Calculated properties

r²SCAN predicts that ordered In0.6Ga0.4As0.4Sb0.6 (#160) has a V/N of 30.0 Å³/atom.
HSE12 gives the (010) surface of CdHgZn2Te4 (Cm) (6.6 Å film) a calculated direct band gap of 2.692 eV.